According to HSE06 + SOC, the SiGe (90.625% Ge)–SiSn (6.25% Sn) heterointerface, coherently strained to (001)-oriented Si$_{0.375}$Ge$_{0.625}$ has a ΔE$_c$ (Si$_{0.9375}$Sn$_{0.0625}$ relative to Si$_{0.09375}$Ge$_{0.90625}$) of -0.581 eV, a ΔE$_v$ (Si$_{0.09375}$Ge$_{0.90625}$ relative to Si$_{0.9375}$Sn$_{0.0625}$) of 0.563 eV, a calculated band gap of Si$_{0.09375}$Ge$_{0.90625}$ of 0.802 eV and a calculated band gap of Si$_{0.9375}$Sn$_{0.0625}$ of 0.784 eV.
According to HSE06 + SOC, In0.3125Ga0.6875N/Al0.875Ga0.125N on In0.0625Ga0.9375N(0001) has a ΔE$_c$ (Al$_{0.875}$Ga$_{0.125}$N relative to In$_{0.3125}$Ga$_{0.6875}$N) of 1.92 eV, a calculated band gap of In$_{0.3125}$Ga$_{0.6875}$N of 1.96 eV and a calculated band gap of Al$_{0.875}$Ga$_{0.125}$N of 4.66 eV.